Simulation summary

According to LDA, Ir2PtNiSi4 in Pm has a N(E) within ~0.4 eV of EF of 0.250 states/eV per atom.
At the LAK level, HfNbCN in R3m, #160 shows a N(E) within ~0.4 eV of EF of 0.307 states/eV per atom.